At the PBE0-D3(BJ)//ωB97X-D3(BJ) level, gaseous LaCl2(OMe) (name: dichloro(methoxo)lanthanum) (remark: not checked against measurements) shows a vertical ionisation energy (VIE) of 9.80 eV, an adiabatic ionization potential of 9.24 eV, a vertical electron affinity of 0.99 eV, an electron affinity (adiabatic) of 1.05 eV and a first VDE of the corresponding monoanion of 1.20 eV.
According to r2SCAN, an Ir atom occupying a Zr lattice site (IrZr) in monoclinic ZrO2 [P21/c, monoclinic] (in its lowest form at each charge) (remark: the spin is unsure; not checked against measurements) has a defect relaxation volume in charge state +1 at EF = E_VBM of -1.0 Å3 and a charge-state +1 relaxation volume, Fermi level pinned to the conduction band edge of -0.9 Å3.
At the transition-state theory on optB88-vdW//r2SCAN+rVV10 level, HfCl4 adsorbed on a full inhibitor layer of isopropanol (bound by iPrOH → C3H7O* + ½ H2; 3.8 per nm²), less one molecule per cell, on clean Ru(0001) (1.57 nm² cell, gas at 10 Pa) (remark: not checked against measurements; the inhibitors move aside, over an unknown barrier; with estimated vibrations) shows a log10 of the equilibrium fractional coverage by the intact molecule at 250 °C, ignoring reactions of 0.0.
According to r2SCAN+rVV10//rev-vdW-DF2, AlH3F(ads) on RhAl(110) with Al/Rh termination (remark: the same calculation in rev-vdW-DF2 missed its lab check) has a formation energy, ΔE_form, using solid Al, HF gas and H2 gas as references of -4.12 eV.
According to ωB97M-V/SMD//B3LYP-D4, Ge–H bond cleavage by F⁻ in the germanium cluster model Ge(GeH3)2F–H in aqueous solution (3 further explicit waters, etchant at 1 mol/L, associative path) (remark: this method missed its lab check; a structure keeps a stray imaginary mode) has a product-complex free energy at 25 °C, referenced to the free reactants of 7.7 kJ mol⁻¹.
At the RPBE//PBE0-D3(BJ) level, the gas-phase reaction Ti(CH3CH(CH3)O)4 → Ti(CH3CH(CH3)O)3 + CH3CH(CH3)O (remark: not checked against measurements) shows a reaction enthalpy at 298 K of 344.9 kJ mol⁻¹.
At the HSE06 level, polar orthorhombic (Pca21) Hf0.5Zr0.5O2 with Si on 3.12% of the cation sites and uncompensated vacancies on 3.12% of the O sites (stress-free, one quasi-random Zr16Hf15SiO62 cell) (remark: not checked against measurements) shows an isotropic aggregate bulk modulus, (KV + KR)/2 of 194 GPa and a Hill shear modulus, GH of 105 GPa.
At the a collision-limit estimate on PBE0-D3(BJ) level, the gas-phase reaction MoO2(iPr-amd)2 → MoO(iPr-amd)2 + O (iPr-amd: N,N'-diisopropylacetamidinato) (remark: not checked against measurements; the functionals disagree widely) shows an upper-bound log10 k(p→∞) at 200 °C, with k in s⁻¹ of -38.4, an upper-bound log10 k(p→∞) at 300 °C, with k in s⁻¹ of -28.6 and an upper-bound log10 k(p→∞) at 400 °C, with k in s⁻¹ of -21.7.
According to PBEsol, RP Sr3Zr2O7 ((001) film at 0% biaxial strain, space group Cmc21) (remark: not checked against measurements) has an ω_min of the optical phonons at Γ (24-atom cell, nonanalytic term excluded) of 83 cm-1 and a highest Γ-point optical phonon frequency (24-atom cell, without LO-TO splitting) of 766 cm-1.
According to PBEsol, an unsupported 0.8-nm-thick nanosheet with (110) faces, made of cubic CoAl [Pm-3m, cubic] (4 atomic layers, with 8.9 F atoms/nm² adsorbed in an ordered layer on the top face, 300 K, current along [1-10]) (remark: not checked against measurements) has a width-normalised ballistic conductance for a chemical potential shift of -0.2 eV of 5.76 G₀/nm, a width-normalised ballistic conductance for a chemical potential shift of -0.1 eV of 5.00 G₀/nm, a width-normalised ballistic conductance for a chemical potential shift of +0.1 eV of 3.62 G₀/nm and a width-normalised ballistic conductance for a chemical potential shift of +0.2 eV of 3.03 G₀/nm.
At the r2SCAN+rVV10//rev-vdW-DF2 level, the reaction HCOOH* + F* → HCOO* + HF* on Mo(110) precovered with 7.1 F per nm² (1.12 nm² cell) (remark: not checked against measurements; the layer rearranges into a higher form than its reference, and a lower one may exist; an adsorbed state may be short-lived) shows a reaction energy E_rxn, non-interacting separate adsorbates of 0.38 eV.
At the ωB97M-V/SMD//B3LYP-D4 level, the aqueous cleavage of the Si-F bond of Si(OSiH3)(OH)2-F (a cluster model of fluorinated SiO2) by acid hydrolysis with H3O⁺ (3 further explicit waters, etchant at 1 mol/L, associative path) (remark: this method missed its lab check; probably too high, as the hydronium must stay beside the bond) shows a product-complex free energy at 25 °C, referenced to the free reactants of 65.4 kJ mol⁻¹.
According to LAK ΔSCF on r2SCAN geometries, an O atom (neighbours Ga at 1.82 Å (which has 4 O), Zn at 1.90 Å (5 O), Zn at 2.03 Å (4 O), Zn at 2.22 Å (5 O)) in amorphous mixed oxide of indium, gallium and zinc in the atomic proportions 1:1:2 (defect-free, quenched sample 4) (remark: not checked against measurements; a learned potential made the glass) has an O 1s core-level shift (CLS) from the mean O binding energy in the pristine film of -0.53 eV.
According to r2SCAN-D4//rev-vdW-DF2, Ga(acac)3(s) (molecular crystal, space group P21/c, 4 formula units per primitive cell, hypothetical packing copied from the Al analogue) (remark: the same calculation in rev-vdW-DF2 missed its lab check on differences between like compounds) has a static-lattice sublimation energy of 135.7 kJ mol⁻¹, a subl. enthalpy (298 K) of 130.6 kJ mol⁻¹ and a static sublimation energy (D4 dispersion term only) of 81.7 kJ mol⁻¹.
At the r2SCAN ΔSCF level, Li at an interstitial site (Li_i) in alpha-GaN (charge +1, atom: Li with 3 N at 1.95 Å and 6 Ga at 2.32 to 2.40 Å, part of the defect) (remark: such values missed their lab check, which had only other elements) shows a Li 1s core-level binding energy shift relative to substitutional Li on the Ga site in charge state -2 of 3.95 eV, an initial-state component of the Li 1s XPS chemical shift, referenced to lithium substituting for gallium in the -2 charge state of 4.41 eV and a core-hole screening contribution to the Li 1s binding-energy shift with respect to substitutional Li_Ga with charge -2 of -0.46 eV.
At the transition-state theory on optB88-vdW//r2SCAN+rVV10 level, the reaction SiH3(NiPr2) → SiH2(NiPr2)* + H* (SiH3(NiPr2) = (diisopropylamino)silane) at a full inhibitor layer of (dimethylamino)trimethylsilane (bound by SiMe3(NMe2) → SiC5H14N* + ½ H2; 2.0 per nm²), less one molecule per cell, on clean W(110) (1.48 nm² cell, gas at 10 Pa) (remark: not checked against measurements; assumes that the H is carried off; with estimated vibrations) shows a lg(r_net / s⁻¹) per site, competing pathways excluded, T = 150 °C of 4.3, a lg(r_net / s⁻¹) per site, competing pathways excluded, T = 250 °C of 4.3 and a lg(r_net / s⁻¹) per site, competing pathways excluded, T = 350 °C of 4.3.